First-principles data

compound & system & theory & remark & length of the newly formed Si-F bond in the product [Å] \\
\hline
amorphous SiO2 (4.1 OH/nm²) & etch step (*O)2Si(OH)2 + HF(g) + H2O(g) → (*O)2SiF(OH) + H2O(g) + H2O(g) (HF replacing OH, with H2O as the proton's relay), Si site with initial Si–O bond lengths of 1.60, 1.63, 1.64 and 1.64 Å, cell area 1.45 nm² & r2SCAN+rVV10 & one patch of a glass that a learned potential made; one site of one small amorphous model; the surface is metastable, as it has a lower form & 1.59 \\